DFT results

* PtPdSi2 [Pmc21], (010) surface, 18.0 Å film: GGA-PBEsol surface energy γ 2.24 J/m²
* ordered InTe0.5Se0.5 [#160], two-dimensional (2D) nanosheet, 3-layer-thick film: PBE+D3(BJ) mean nearest-neighbour (NN) spacing 2.755 angstrom, thickness d from the bottommost to the topmost atom 22.44 angstrom, avg. interlayer spacing 8.480 angstrom
* CaMg2Bi2 [#164], neutral interstitial Bi, 30-atom simulation cell: vdW-DF-cx (remark: doubtful) net spin magnetisation per cell 0.271 μ_B, largest local magnetic moment (spin contribution) 0.047 μ_B
* AuCuIn8 [#21], (010) slab, slab thickness = 17.9 Å: GGA-PBEsol mean nearest-neighbour (NN) spacing 2.729 angstrom, slab thickness between the outermost nuclei 14.90 angstrom, shortest interatomic distance 2.710 angstrom
* Ti2CoNi3Si6 [#38], neutral Ni vacancy defect (site 1 of 2), 24 atoms per supercell, pure elements as reference: GGA-PBEsol defect formation enthalpy ΔHf 2.14 eV
* zinc-blende CdTe, (110) slab, slab thickness = 11.7 Å: RPBE+D3 calculated bandgap 1.40 eV [measured: bulk CdTe (F-43m): band gap 1.56 eV (bulk)]
* InGaPSb [#156], substitutional Si impurity at the P site, (0001) biaxial strain ε∥ = +2% (ordered-cell indexing), 1 of 9 sublattice sites: GGA-PBE unit-cell parameter a 4.359 angstrom, length of lattice vector c 7.144 angstrom, mean dopant-site bond length (CN = 4) 2.571 angstrom, per-atom volume change ΔV/V0 0.562 %
* TiNb2CN2 [Imm2]: GGA-PBE electronic DOS in a window of about ±0.2 eV centered on the Fermi energy 0.343 states/eV per atom
* Ta2O5 [Cmmm], (110) surface, 7.4 Å film: GGA-PBEsol VBM depth below vacuum 6.66 eV
* GaAlO3 [#148], (0001) slab, slab thickness = 4.5 Å: WC VBM depth below vacuum 6.01 eV
* Li2Mg3As2Se [P4/mmm], neutral Se vacancy, 32-atom cell: GGA-PBEsol electronic DOS in a window of about ±0.4 eV centered on the Fermi energy 0.219 states/eV per atom
* TiMoN2 [#156], substitutional P impurity at the N site (site 4 of 4), with 25% phosphorus: LDA (VWN) electronic DOS in a window of about ±0.4 eV centered on the Fermi energy 0.556 states/eV per atom, net spin magnetisation per cell 0.000 μ_B, largest local magnetic moment (spin contribution) 0.000 μ_B